DFT results

We ran r²SCAN molecular dynamics on one impact of a neutral 25 eV Kr atom on bare α-quartz SiO2(0001) with surface bonds closed into ≡Si–O–Si≡ bridges (incident along the normal, aimed at a point 0.1 Å from the highest Si atom, on a line that passes 1.57 Å from O at the top and 1.51 Å from O 0.1 Å below the top, slab at 0 K, depths below the host's highest atom, negative above it) (remark: one trajectory, not a mean) and found that its distance from the projectile to its nearest atom (at 106.8 fs) is 2.81 Å and its distance from the projectile to its nearest atom (at 147.7 fs) is 3.58 Å.